1. quartz-type BeF<sub>2</sub> (space group P3<sub>1</sub>21, #152): PBEsol (remark: doubtful: it includes the strain energy of another functional's geometry) enthalpy of formation -3.26 eV per atom; vs expt.: formation enthalpy -1026.8 kJ/mol (quartz type, 298 K)
2. ordered Sc<sub>0.6</sub>Ga<sub>0.4</sub>N (space group R-3m, #166), fixed Sc<sub>3</sub>In<sub>2</sub>N<sub>5</sub> cell: PBEsol average nearest-neighbor distance ⟨d<sub>NN</sub>⟩ 2.263 Å, average Ga-site bond length (6 nearest neighbors) 2.245 Å
3. LiInCo<sub>2</sub>O<sub>4</sub> (space group C2/m, #12), fixed LiAgCo<sub>2</sub>O<sub>4</sub> cell: RPBE DOS near E<sub>F</sub> (about ±0.2 eV) 0.463 states/eV per atom, spin polarisation in the vicinity of the Fermi level -99.07 %, largest atomic spin magnetic moment 2.536 Bohr magnetons
4. RuIrNi<sub>2</sub>Si<sub>8</sub> (space group P4/mmm, #123): PBE V/N 14.4 Å3/atom
5. Al<sub>2</sub>NP (space group P3m1, #156), +2% biaxial strain in (11-20), no Poisson relaxation: PBE average nearest-neighbor distance ⟨d<sub>NN</sub>⟩ 2.057 Å, shortest bond length from Al to its first coordination sphere 1.930 Å, maximum first-shell Al–neighbour separation r<sub>max</sub> 2.126 Å
6. WC (space group R3m, #160): rev-vdW-DF2 enthalpy of formation 0.00 eV per atom; vs expt.: WC (α, P-6m2): formation enthalpy -9.67 kcal/mol (298.15 K)
7. ordered Ge<sub>0.25</sub>Si<sub>0.75</sub> (space group P-4m2, #115): PBEsol computed bandgap energy 0.23 eV
8. Ti<sub>2</sub>Ru<sub>4</sub>PtAl<sub>3</sub> (space group R3m, #160): r2SCAN+rVV10 V/N 13.8 Å3/atom
9. MgZr<sub>2</sub>N<sub>3</sub>Br (space group P4/mmm, #123): r2SCAN stiffness matrix element C33 268.3 GPa, stiffness matrix element C44 29.79 GPa, ν<sub>H</sub> 0.294
10. Y<sub>2</sub>AlN<sub>3</sub> (space group Immm, #71): r2SCAN polycrystalline transverse sound velocity 4.248 km s⁻¹, Debye temperature from elastic constants 602.8 K
11. GaAlN2 (space group P4/mmm), on the lattice of ScAlN2: PBEsol Voigt–Reuss–Hill shear modulus 115.8 GPa, VRH Young's modulus 275.3 GPa, stiffness matrix element C11 385.8 GPa, stiffness matrix element C12 -58.10 GPa, stiffness matrix element C13 117.6 GPa
12. GaVCSi (space group P3m1): LDA DOS near E<sub>F</sub> (about ±0.2 eV) 0.654 states/eV per atom, Fermi-surface average of v<sub>F</sub> 2.616 10⁵ m/s, spin polarisation in the vicinity of the Fermi level 32.72 %, largest atomic spin magnetic moment 0.487 Bohr magnetons
13. ordered Cd<sub>0.4</sub>Zn<sub>0.6</sub>O (space group R3m, #160): PBE lattice parameter a 3.390 Å, unit-cell edge length c 42.59 Å, ρ 5.887 g cm⁻³, average nearest-neighbor distance ⟨d<sub>NN</sub>⟩ 2.051 Å
14. CdCrTe<sub>2</sub> (space group Cm, #8): PET-OMat-S (machine-learned potential) (remark: not the ground state; doubtful) enthalpy of formation -0.14 eV per atom
15. AuCuO (space group Cmme, #67): PBE V/N 15.9 Å3/atom
16. Pd<sub>2</sub>GeIn (space group C222, #21): LDA (remark: doubtful: it includes the strain energy of another functional's geometry) enthalpy of formation -0.24 eV per atom
17. SiO2 (space group C2), -0.75% biaxial strain in the (001) plane: PBE (remark: doubtful) orientationally averaged effective hole mass (harmonic average) 4.746 m₀
18. AlPO<sub>4</sub> (space group I-4, #82), -0.75% equibiaxial strain in (001): LDA E<sub>strain</sub> 0.141 meV atom⁻¹, average in-plane stress (σ<sub>xx</sub> + σ<sub>yy</sub>)/2 (tensile > 0) -0.205 GPa
19. ordered Sb<sub>2</sub>S<sub>1.5</sub>Se<sub>0.5</sub>Te, sheet, uniaxial ΔL/L<sub>0</sub> = -1.2% along the in-plane direction orthogonal to a shortest lattice vector: PBEsol lattice parameter a 4.028 Å, lattice parameter b 6.857 Å, average nearest-neighbor distance ⟨d<sub>NN</sub>⟩ 2.760 Å, vertical distance between the top and bottom atoms 6.974 Å, shortest bond length from S to its first coordination sphere 2.646 Å, maximum first-shell S–neighbour separation r<sub>max</sub> 2.999 Å
20. SrAl4 (space group I4/mmm), -3% uniaxial strain along [001]: PBE V/N 22.1 Å3/atom
21. Sc<sub>2</sub>InN<sub>3</sub> (space group Immm, #71), -1% [010] uniaxial strain: PBE E<sub>strain</sub> 0.983 meV atom⁻¹, uniaxial stress σ (positive in tension) -2.525 GPa
22. W<sub>4</sub>Cr (space group R-3m, #166), -2% equibiaxial strain in (11-20): PET-OMat-S (machine-learned potential) V/N 15.0 Å3/atom
23. CsHgBr<sub>3</sub> (space group I4/mcm, #140), at 0.5 gigapascals: PBE+D3 (remark: doubtful) enthalpy with the Pm-3m phase taken as zero 1.21 meV atom⁻¹
24. ordered In<sub>0.5</sub>Ga<sub>0.5</sub>S (space group P-6m2, #187), +3% [0001] uniaxial strain, lateral dimensions fixed: PBE+D3(BJ) lowest ω<sub>opt</sub>(Γ) (< 0 if imaginary) 23.98 cm^-1